Within r²SCAN, an O atom (bonded to 1 In and 2 Ga; 2.56 Å from the defect) at an O vacancy with one H 2.9 Å away (charge -1; as H on metal; the missing O was bonded to 1 In and 2 Ga; the metals nearest to the vacant site are Ga at 1.4 Å, Ga at 1.6 Å, In at 2.2 Å, Ga at 2.8 Å and Ga at 3.5 Å) in amorphous phase of In-Ga-Zn-O with 2:3:1 cation stoichiometry (remark: not checked against measurements; a learned potential made the glass; metals trap two of the electrons, and in HSE06 such forms are almost never as stable as charge +1; without the cell's charged background, about 0.2 eV higher per unit of positive charge; with the core hole its sign may differ) is found to have an initial-state oxygen 1s core-electron binding energy minus its mean value in the film without defects of -0.56 eV and an initial-state O 1s core-level binding energy shift relative to the same atom in the defect-free structure of -0.36 eV.

Within r²SCAN, an O atom (bonded to 3 In; 2.84 Å from the defect) at an O vacancy holding two H (charge 0; as two H on metals; the missing O was bonded to 3 In and 1 Zn; nearest metals Zn at 1.9 Å, In at 2.1 Å, In at 2.2 Å, In at 2.8 Å and In at 3.0 Å) in indium zinc oxide (amorphous, 1 In per 1 Zn) (remark: not checked against measurements; a learned potential made the glass; with the core hole its sign may differ) is found to have an initial-state oxygen 1s core-electron binding energy minus its mean value in the film without defects of -0.13 eV and an initial-state O 1s core-level binding energy shift relative to the same atom in the defect-free structure of 0.11 eV.

Within r²SCAN, an O atom (bonded to 1 In and 3 Zn; 3.85 Å from the defect) at an O vacancy with one H 3.4 Å away (charge -1; as H on metal; the missing O was bonded to 3 In and 1 Ga; the metals nearest to the vacant site are Ga at 1.5 Å, Zn at 1.9 Å, Ga at 2.2 Å, Zn at 3.2 Å and Ga at 3.3 Å) in amorphous InGaZnO4 (remark: not checked against measurements; a learned potential made the glass; metals trap two of the electrons, and in HSE06 such forms are almost never as stable as charge +1; without the cell's charged background, about 0.2 eV higher per unit of positive charge; with the core hole its sign may differ) is found to have an initial-state oxygen 1s core-electron binding energy minus its mean value in the film without defects of 0.12 eV and an initial-state O 1s core-level binding energy shift relative to the same atom in the defect-free structure of 0.10 eV.

An O atom (bonded to 2 In and 2 Zn; 2.52 Å from the defect) at an O vacancy holding one H (charge -1; as H on metal; the missing O was bonded to 2 In and 2 Zn; nearest metals Zn at 1.8 Å, In at 1.9 Å, In at 1.9 Å, Zn at 2.5 Å and Zn at 3.1 Å) in amorphous phase of In-Ga-Zn-O with 5:1:6 cation stoichiometry was studied in r²SCAN (remark: not checked against measurements; a learned potential made the glass; the structure isn't a minimum in HSE06; metals trap two of the electrons, and in HSE06 such forms are almost never as stable as charge +1; without the cell's charged background, about 0.2 eV higher per unit of positive charge; with the core hole its sign may differ), where its initial-state oxygen 1s core-electron binding energy minus its mean value in the film without defects equals 0.72 eV and its initial-state O 1s core-level binding energy shift relative to the same atom in the defect-free structure equals 0.03 eV.

Within r²SCAN, an O atom (neighbours Ga at 1.91 Å (which has 5 O), In at 2.07 Å (5 O), In at 2.15 Å (6 O)) in amorphous phase of In-Ga-Zn-O with 3:1:1 cation stoichiometry (defect-free, quenched sample 5) (remark: not checked against measurements; a learned potential made the glass) is found to have an initial-state oxygen 1s core-electron binding energy minus its mean value in the film without defects of -0.29 eV.

An O atom (neighbours Ga at 1.89 Å (which has 4 O), Ga at 1.94 Å (5 O), Ga at 1.95 Å (4 O); 3.29 Å from the defect) at an O vacancy (charge +2; the missing O was bonded to 1 In and 2 Ga; nearest metals Ga at 2.1 Å, Ga at 2.3 Å, In at 3.2 Å, In at 3.4 Å and Ga at 3.5 Å) in amorphous phase of In-Ga-Zn-O with 1:2:1 cation stoichiometry was studied in r²SCAN (remark: not checked against measurements; a learned potential made the glass; the structure isn't a minimum in HSE06; includes a lasting rearrangement of the glass; without the cell's charged background, about 0.2 eV higher per unit of positive charge; with the core hole its sign may differ), where its initial-state oxygen 1s core-electron binding energy minus its mean value in the film without defects equals 0.78 eV and its initial-state O 1s core-level binding energy shift relative to the same atom in the defect-free structure equals 0.82 eV.

Within r²SCAN, an O atom (bonded to 3 In and 1 Zn; to 4 In without the defect; 2.90 Å from the defect) at an O vacancy holding one H (charge -1; as H on metal; the missing O was bonded to 4 In; nearest metals In at 2.0 Å, In at 2.4 Å, Zn at 2.6 Å, In at 2.8 Å and In at 2.8 Å) in amorphous phase of In-Ga-Zn-O with 10:1:1 cation stoichiometry (remark: not checked against measurements; a learned potential made the glass; it may ionize in a larger cell; metals trap two of the electrons, and in HSE06 such forms are almost never as stable as charge +1; includes a lasting rearrangement of the glass; without the cell's charged background, about 0.2 eV higher per unit of positive charge; with the core hole its sign may differ) is found to have an initial-state oxygen 1s core-electron binding energy minus its mean value in the film without defects of 0.39 eV and an initial-state O 1s core-level binding energy shift relative to the same atom in the defect-free structure of 0.34 eV.

Within r²SCAN, an O atom (bonded to 3 In and 1 Ga; 2.41 Å from the defect) at an O vacancy holding one H (charge +1; as H on metal; the missing O was bonded to 1 In and 2 Ga; nearest metals Ga at 1.9 Å, In at 2.2 Å, Ga at 2.4 Å, Ga at 2.9 Å and Ga at 3.5 Å) in amorphous In-Ga oxide (In:Ga = 1:1) (remark: not checked against measurements; a learned potential made the glass; without the cell's charged background, about 0.2 eV higher per unit of positive charge; with the core hole its sign may differ) is found to have an initial-state oxygen 1s core-electron binding energy minus its mean value in the film without defects of 0.78 eV and an initial-state O 1s core-level binding energy shift relative to the same atom in the defect-free structure of 0.60 eV.

Within r²SCAN, an O atom (bonded to 1 Ga and 2 Zn; to 1 Ga and 3 Zn without the defect; 3.69 Å from the defect) at interstitial H (charge -1; as a hydroxyl; nearest metals Ga at 2.3 Å, Zn at 2.6 Å, Zn at 2.7 Å, Ga at 2.7 Å and Ga at 3.4 Å) in gallium zinc oxide (amorphous, 1 Ga per 5 Zn) (remark: not checked against measurements; a learned potential made the glass; metals trap two of the electrons, and in HSE06 such forms are almost never as stable as charge +1; without the cell's charged background, about 0.2 eV higher per unit of positive charge; with the core hole its sign may differ) is found to have an initial-state oxygen 1s core-electron binding energy minus its mean value in the film without defects of -0.23 eV and an initial-state O 1s core-level binding energy shift relative to the same atom in the defect-free structure of -0.10 eV.

An O atom (bonded to 1 In and 2 Ga; 3.33 Å from the defect) at interstitial H (charge +1; as a hydroxyl; nearest metals Ga at 2.3 Å, In at 2.6 Å, Ga at 2.7 Å, In at 2.9 Å and In at 2.9 Å) in indium gallium oxide (amorphous, 1 In per 5 Ga) was studied in r²SCAN (remark: not checked against measurements; a learned potential made the glass; without the cell's charged background, about 0.2 eV higher per unit of positive charge; with the core hole its sign may differ), where its initial-state oxygen 1s core-electron binding energy minus its mean value in the film without defects equals 0.54 eV and its initial-state O 1s core-level binding energy shift relative to the same atom in the defect-free structure equals 0.16 eV.

An O atom (bonded to 4 Zn; 2.69 Å from the defect) at interstitial H (charge -1; as H on metal; nearest metals Zn at 1.6 Å, Zn at 1.9 Å, Zn at 2.1 Å, Zn at 3.0 Å and Zn at 3.1 Å) in indium zinc oxide (amorphous, 1 In per 5 Zn) was studied in r²SCAN (remark: not checked against measurements; a learned potential made the glass; usually not the lowest form at this charge; without the cell's charged background, about 0.2 eV higher per unit of positive charge; with the core hole its sign may differ), where its initial-state oxygen 1s core-electron binding energy minus its mean value in the film without defects equals -0.46 eV and its initial-state O 1s core-level binding energy shift relative to the same atom in the defect-free structure equals -0.11 eV.

An O atom (bonded to 1 Ga and 2 Zn; 1.90 Å from the defect) at interstitial H (charge -1; as a hydroxyl; nearest metals Ga at 2.5 Å, Zn at 2.6 Å, Zn at 2.6 Å, Zn at 2.9 Å and Ga at 2.9 Å) in amorphous phase of In-Ga-Zn-O with 1:1:4 cation stoichiometry was studied in r²SCAN (remark: not checked against measurements; a learned potential made the glass; it may ionize in a larger cell; metals trap two of the electrons, and in HSE06 such forms are almost never as stable as charge +1; without the cell's charged background, about 0.2 eV higher per unit of positive charge; with the core hole its sign may differ), where its initial-state oxygen 1s core-electron binding energy minus its mean value in the film without defects equals -0.26 eV and its initial-state O 1s core-level binding energy shift relative to the same atom in the defect-free structure equals 0.22 eV.

Within r²SCAN, an O atom (neighbours In at 2.10 Å (which has 5 O), In at 2.13 Å (4 O), In at 2.19 Å (6 O), In at 2.27 Å (7 O); 2.68 Å from the defect) at an O vacancy holding one H (charge +1; as H on metal; the missing O was bonded to 4 In; nearest metals In at 1.9 Å, In at 2.3 Å, In at 2.6 Å, In at 2.8 Å and In at 3.3 Å) in indium gallium oxide (amorphous, 3 In per 1 Ga) (remark: not checked against measurements; a learned potential made the glass; without the cell's charged background, about 0.2 eV higher per unit of positive charge; with the core hole its sign may differ) is found to have an initial-state oxygen 1s core-electron binding energy minus its mean value in the film without defects of 0.71 eV and an initial-state O 1s core-level binding energy shift relative to the same atom in the defect-free structure of 0.35 eV.

An O atom (bonded to 1 In, 1 Ga and 2 Zn; 3.84 Å from the defect) at an O vacancy (charge +2; the missing O was bonded to 2 In, 1 Ga and 1 Zn; nearest metals Zn at 2.2 Å, In at 2.3 Å, In at 2.3 Å, Ga at 2.9 Å and Ga at 3.2 Å) in amorphous phase of In-Ga-Zn-O with 1:3:2 cation stoichiometry was studied in r²SCAN (remark: not checked against measurements; a learned potential made the glass; without the cell's charged background, about 0.2 eV higher per unit of positive charge; with the core hole its sign may differ), where its initial-state oxygen 1s core-electron binding energy minus its mean value in the film without defects equals 0.27 eV and its initial-state O 1s core-level binding energy shift relative to the same atom in the defect-free structure equals 0.11 eV.

An O atom (bonded to 3 In and 1 Ga; 2.78 Å from the defect) at an O vacancy holding one H (charge +1; as H on metal; the missing O was bonded to 2 In and 1 Ga; nearest metals Ga at 1.9 Å, In at 2.1 Å, In at 2.4 Å, Ga at 3.0 Å and In at 3.1 Å) in indium gallium oxide (amorphous, 2 In per 1 Ga) was studied in r²SCAN (remark: not checked against measurements; a learned potential made the glass; without the cell's charged background, about 0.2 eV higher per unit of positive charge; with the core hole its sign may differ), where its initial-state oxygen 1s core-electron binding energy minus its mean value in the film without defects equals 0.90 eV and its initial-state O 1s core-level binding energy shift relative to the same atom in the defect-free structure equals 0.27 eV.

An O atom (bonded to 1 In and 3 Zn; 3.00 Å from the defect) at an O vacancy (charge +2; the missing O was bonded to 4 Zn; nearest metals Zn at 2.0 Å, Zn at 2.4 Å, Zn at 2.8 Å, Zn at 2.8 Å and Zn at 3.1 Å) in indium zinc oxide (amorphous, 1 In per 2 Zn) was studied in r²SCAN (remark: not checked against measurements; a learned potential made the glass; includes a lasting rearrangement of the glass; without the cell's charged background, about 0.2 eV higher per unit of positive charge; with the core hole its sign may differ), where its initial-state oxygen 1s core-electron binding energy minus its mean value in the film without defects equals 0.34 eV and its initial-state O 1s core-level binding energy shift relative to the same atom in the defect-free structure equals 0.09 eV.

An O atom (bonded to 1 In, 1 Ga and 1 Zn; 2.79 Å from the defect) at an O vacancy with one H 2.1 Å away (charge -1; as H on metal; the missing O was bonded to 2 Ga and 1 Zn; the metals nearest to the vacant site are Ga at 1.4 Å, Ga at 1.4 Å, Zn at 2.1 Å, In at 3.1 Å and Zn at 3.1 Å) in amorphous phase of In-Ga-Zn-O with 1:1:2 cation stoichiometry was studied in r²SCAN (remark: not checked against measurements; a learned potential made the glass; metals trap two of the electrons, and in HSE06 such forms are almost never as stable as charge +1; without the cell's charged background, about 0.2 eV higher per unit of positive charge; with the core hole its sign may differ), where its initial-state oxygen 1s core-electron binding energy minus its mean value in the film without defects equals -0.39 eV and its initial-state O 1s core-level binding energy shift relative to the same atom in the defect-free structure equals -0.04 eV.

An O atom (bonded to 1 In, 2 Ga and 1 Zn; 2.68 Å from the defect) at an O vacancy holding one H (charge +1; as H on metal; the missing O was bonded to 2 Ga; nearest metals Ga at 1.8 Å, Ga at 2.4 Å, Zn at 2.7 Å, Ga at 2.9 Å and Zn at 3.0 Å) in amorphous phase of In-Ga-Zn-O with 1:4:1 cation stoichiometry was studied in r²SCAN (remark: not checked against measurements; a learned potential made the glass; without the cell's charged background, about 0.2 eV higher per unit of positive charge; with the core hole its sign may differ), where its initial-state oxygen 1s core-electron binding energy minus its mean value in the film without defects equals 0.13 eV and its initial-state O 1s core-level binding energy shift relative to the same atom in the defect-free structure equals 0.10 eV.

Within r²SCAN, an O atom (bonded to 4 In; 2.43 Å from the defect) at an O vacancy (charge +2; the missing O was bonded to 3 In; nearest metals In at 2.3 Å, In at 2.3 Å, In at 2.6 Å, In at 3.0 Å and In at 3.5 Å) in am-In$_2$O$_3$ (remark: not checked against measurements; a learned potential made the glass; includes a lasting rearrangement of the glass; without the cell's charged background, about 0.2 eV higher per unit of positive charge; with the core hole its sign may differ) is found to have an initial-state oxygen 1s core-electron binding energy minus its mean value in the film without defects of 0.56 eV and an initial-state O 1s core-level binding energy shift relative to the same atom in the defect-free structure of 0.29 eV.

An O atom (bonded to 1 Ga and 2 Zn; to 1 In, 1 Ga and 2 Zn without the defect; 3.07 Å from the defect) at an O vacancy holding one H (charge +1; as H on metal; the missing O was bonded to 1 In, 1 Ga and 2 Zn; nearest metals Zn at 1.9 Å, Zn at 2.0 Å, Ga at 2.4 Å, In at 2.4 Å and Zn at 2.9 Å) in amorphous phase of In-Ga-Zn-O with 1:3:6 cation stoichiometry was studied in r²SCAN (remark: not checked against measurements; a learned potential made the glass; without the cell's charged background, about 0.2 eV higher per unit of positive charge; with the core hole its sign may differ), where its initial-state oxygen 1s core-electron binding energy minus its mean value in the film without defects equals -0.23 eV and its initial-state O 1s core-level binding energy shift relative to the same atom in the defect-free structure equals -0.08 eV.

An O atom (bonded to 1 In, 1 Ga and 2 Zn; 2.69 Å from the defect) at an O vacancy holding two H (charge +2; as one H on metal and a hydroxyl; the missing O was bonded to 3 In and 1 Zn; nearest metals In at 2.1 Å, In at 2.3 Å, Zn at 2.3 Å, In at 2.6 Å and Ga at 3.3 Å) in amorphous In-Ga-Zn oxide (In:Ga:Zn = 4:1:1) was studied in r²SCAN (remark: not checked against measurements; a learned potential made the glass; without the cell's charged background, about 0.2 eV higher per unit of positive charge; with the core hole its sign may differ), where its initial-state oxygen 1s core-electron binding energy minus its mean value in the film without defects equals 0.41 eV and its initial-state O 1s core-level binding energy shift relative to the same atom in the defect-free structure equals 0.14 eV.

Within r²SCAN, an O atom (bonded to 1 Ga and 2 Zn; 3.09 Å from the defect) at an O vacancy holding one H (charge -1; as H on metal; the missing O was bonded to 2 Ga and 1 Zn; nearest metals Ga at 1.4 Å, Ga at 1.8 Å, Zn at 2.8 Å, Ga at 3.2 Å and Ga at 3.3 Å) in gallium zinc oxide (amorphous, 5 Ga per 1 Zn) (remark: not checked against measurements; a learned potential made the glass; metals trap two of the electrons; without the cell's charged background, about 0.2 eV higher per unit of positive charge; with the core hole its sign may differ) is found to have an initial-state oxygen 1s core-electron binding energy minus its mean value in the film without defects of -0.39 eV and an initial-state O 1s core-level binding energy shift relative to the same atom in the defect-free structure of 0.12 eV.

An O atom (bonded to 2 In, 1 Ga and 1 Zn; 3.08 Å from the defect) at an O vacancy with one H 2.2 Å away (charge -1; as H on metal; the missing O was bonded to 1 In, 1 Ga and 2 Zn; the metals nearest to the vacant site are Zn at 1.4 Å, Ga at 1.5 Å, Zn at 2.0 Å, In at 2.4 Å and Zn at 3.4 Å) in amorphous phase of In-Ga-Zn-O with 4:2:3 cation stoichiometry was studied in r²SCAN (remark: not checked against measurements; a learned potential made the glass; it may ionize in a larger cell; metals trap two of the electrons, and in HSE06 such forms are almost never as stable as charge +1; without the cell's charged background, about 0.2 eV higher per unit of positive charge; with the core hole its sign may differ), where its initial-state oxygen 1s core-electron binding energy minus its mean value in the film without defects equals 0.00 eV and its initial-state O 1s core-level binding energy shift relative to the same atom in the defect-free structure equals -0.19 eV.

Within r²SCAN, an O atom (bonded to 1 In and 2 Ga; 3.57 Å from the defect) at interstitial H (charge +1; as a hydroxyl; nearest metals Ga at 2.3 Å, Ga at 2.4 Å, In at 2.5 Å, Ga at 3.0 Å and In at 3.0 Å) in indium gallium oxide (amorphous, 1 In per 2 Ga) (remark: not checked against measurements; a learned potential made the glass; without the cell's charged background, about 0.2 eV higher per unit of positive charge; with the core hole its sign may differ) is found to have an initial-state oxygen 1s core-electron binding energy minus its mean value in the film without defects of 0.08 eV and an initial-state O 1s core-level binding energy shift relative to the same atom in the defect-free structure of 0.18 eV.